Simulation summary

In2GeSTe2 (No. 156)
functional: PBEsol
formation energy: -0.23 eV/atom

AuAgPd2In2 (P3m1)
functional: r2SCAN
DOS within ~0.2 eV of E_F: 0.364 states/eV per atom

OsRhPtNi (Pmmm), +2.4% biaxial strain in the (010) plane
functional: r2SCAN
cell volume per atom: 13.8 A^3/atom

La5Ag4Cd (P4/mmm)
functional: r2SCAN
cell volume per atom: 28.3 A^3/atom

Nb2LiNaTe4 (No. 164)
functional: PBEsol
orientationally averaged effective hole mass (harmonic average): 0.907 m0
G_VRH: 33.19 GPa
Young's modulus (Voigt–Reuss–Hill average): 82.44 GPa
c11: 107.5 GPa
c12: 28.49 GPa

Ni2ZrGe (No. 194), (0001) in-plane biaxial strain of +2.4%
functional: r2SCAN
cell volume per atom: 14.7 A^3/atom

Nb3Ti3CN5 (No. 156)
functional: HSE06
remark: doubtful: it includes the strain energy of another functional's geometry
formation energy: -1.38 eV/atom

HfZr3GeO10 (R3m)
functional: PBEsol
orientationally averaged effective hole mass (harmonic average): 1.298 m0